Computed values

MgHfO₃ (magnesium hafnate) (R3̄), neutral antisite Hf on the Mg sublattice, calculated in a cell of 40 atoms; r2SCAN; mean outward shift of the defect site's first shell of neighbours 0.019 Å; largest shift of a host atom 0.142 Å
Pt₂TiSSe₅ (P3m1), neutral vacant Se site (site 2 of 5), calculated in a cell of 36 atoms; r²SCAN+D3(BJ); mean outward shift of the defect site's first shell of neighbours 0.049 Å; largest shift of a host atom 0.085 Å
AlIn₆P₆As (R3m), neutral vacant P site (site 2 of 6), calculated in a cell of 42 atoms; r2SCAN; mean outward shift of the defect site's first shell of neighbours -0.308 Å; largest shift of a host atom 0.590 Å
Sn₂Rb₂O₃ (R3̄m), neutral vacant Rb site (site 2 of 2), calculated in a cell of 28 atoms; r2SCAN; mean outward shift of the defect site's first shell of neighbours 0.152 Å; largest shift of a host atom 0.156 Å
PtRh₂Fe (P4/mmm), neutral vacant Fe site, calculated in a cell of 32 atoms; r2SCAN; mean outward shift of the defect site's first shell of neighbours -0.015 Å; largest shift of a host atom 0.019 Å
Ga₃Pt₄HfCa₂ (P4̄m2), neutral antisite Hf on the Pt sublattice (site 2 of 3), calculated in a cell of 30 atoms; r2SCAN; mean outward shift of the defect site's first shell of neighbours 0.177 Å; largest shift of a host atom 0.198 Å
MgZn5SSe5 (Cm), neutral Zn vacancy (site 1 of 5), 36-atom cell; r2SCAN; mean outward shift of the defect site's first shell of neighbours -0.093 Å; largest shift of a host atom 0.157 Å
Ag3In4Sn (P3m1), neutral Sn-on-Ag antisite (site 1 of 3), 32-atom cell; r2SCAN; mean outward shift of the defect site's first shell of neighbours 0.058 Å; largest shift of a host atom 0.180 Å